{"formula": "zinc-blende GaAs", "sg": "F-43m", "case": "As on Ga's site next to a vacancy of Ga, charge 0, spin 1/2, about C1 symmetry, nucleus: As with 4 Ga at 2.45 to 2.48 Å, 4.05 Å from the atom with the most spin", "xc": "DD-PBE0 on HSE06 geometries", "remark": "probably depends on the cell's size; the isotropic part lacks core polarization", "isotropic ⁷⁵As hyperfine coupling a [MHz]": 15.5, "axial ⁷⁵As hyperfine coupling b (A∥ = a + 2b) [MHz]": 19.0}